DFT results

When C$_2$H$_2$ on the bare ruthenium (0001) surface (coverage 0.99 per nm², intact) is calculated with vdW-DF2, the shortest adsorbate–surface C–Ru distance is 2.20 angstrom.